r²SCAN+rVV10//rev-vdW-DF2 predicts that dmbd adsorbed on Ru/Si-terminated CsCl-type RuSi(110) (dmbd: 2,3-dimethylbutadiene) (remark: the same calculation in rev-vdW-DF2 missed its lab check on binding energies) has a ΔG_ads (harmonic approximation, 200 °C, 10 Pa) of -0.17 eV, a ΔG_ads (harmonic approximation, 300 °C, 10 Pa) of 0.12 eV and a ΔG_ads (harmonic approximation, 400 °C, 10 Pa) of 0.42 eV. ωB97M-V//r²SCAN+rVV10 gives the reaction La* + 3 F* + 3 Sn(acac)2(g) → La vacancy + La(acac)3(g) + 3 SnF(acac)(g) at a top La atom (originally bonded to 9 F) on LaF3 (0001) surface (1.33 nm² cell) (remark: r2SCAN+rVV10 missed its lab check on which materials etch) an overall energy of reaction per atom etched of 5.08 eV. HSE06 ΔSCF on r²SCAN+rVV10 geometries predicts that a C atom (in C9H24HfN3; bonded to 2 H, N and C; one of 3 alike) of the adsorbed product of the step O-H* + Hf(NEtMe)4 → O-Hf(NEtMe)3* + HNEtMe on α-cristobalite SiO2(101) surface with 4.9 single silanol groups per nm² (coverage 0.61 per nm²) (remark: its lab check passed, but had no case like this; the product may have lower forms) has a C 1s BE (vs. E_vac of the adsorbate-free surface, one-point calibration to experiment) of 290.84 eV. PBEsol predicts that hexagonal YMgTl [P-62m, #189] (r2SCAN structure) has an areal ballistic conductance for transport normal to the (0001) plane of 0.102 ×10¹⁵ S/m², an areal ballistic conductance for transport normal to the (10-10) plane of 0.0536 ×10¹⁵ S/m², an areal ballistic conductance for transport normal to the (11-20) plane of 0.0533 ×10¹⁵ S/m² and an areal ballistic conductance for transport normal to the (10-11) plane of 0.0914 ×10¹⁵ S/m². r2SCAN predicts that 3C-SiC (F-43m) containing 1.8×10²¹ cm⁻³ of substitutional N_C (3.7% of the C sublattice) (periodic array of neutral dopants, at the undoped r2SCAN lattice, no spin-orbit coupling) (remark: not checked against measurements) has a VBM shift upon doping, with host-core alignment of -0.075 eV, a fraction of spectral weight preserved at the valence band edge of 96 %, a N contribution to the valence band maximum of 0.9 %, a conduction-band shift ΔEc relative to the undoped crystal, aligned at the host cores of -0.082 eV, a conduction-band-edge spectral weight after doping of 99 % and a N contribution to the conduction band minimum of 1.6 %. PBE0-D3(BJ)//ωB97X-D3(BJ) predicts that the gas-phase dissociative electron attachment e⁻ + SnHMe → SnH⁻ + CH3 (remark: not checked against measurements) has a 0 K thermochemical threshold energy of 1.05 eV. r²SCAN-D4//ωB97X-D3(BJ) gives dissociative ionization of gaseous OsO4 into OsO3 + O⁺ + 2 e⁻ by electron impact (remark: not checked against measurements) a 0 K thermochemical threshold energy of 18.78 eV. r2SCAN predicts that an Ag substitutional on Co (Ag_Co) in cubic CoSi2 [Fm-3m, #225] has a Bader charge on Ag of -0.95 e, an atomic magnetic moment of silver of 0.0 μ_B, a defect relaxation volume of 11.7 Å3 and a minimum Ag-Si distance of 2.50 Å.